We ran TM on Sn$_{2}$Ga$_{4}$TeS in No. 82 and found that its energy of mixing from Ga2SnTe and Ga2SnS in the I-42d structure is 9.766 meV/atom.